DFT results

tetragonal CdDy2Ge2 (P4/mbm), electrons in the conduction band by r²SCAN+SOC (remark: The undoped crystal's own electrons and holes change the coefficient by 10 μV/K or more up to 10²¹ per cm³ at 300 K, up to 10²¹ at 600 K and up to 10²¹ at 900 K, and the second set's often at heavier doping and lower temperature too. Those values, of which some even have their sign reversed, hang on the overlap, and on giving electrons and holes the same relaxation time. r2SCAN can close a real gap. In the DFT code and without spin-orbit coupling, HSE06 gives these bands no gap) => maximum PF/τ at 300 K 0.00047 ×10¹⁰ W/(m K² s)
MnGeTeO6 (P312) by r²SCAN+U (remark: without LO-TO splitting) => highest phonon wavenumber at q = 0 (without LO–TO splitting) 701 cm⁻¹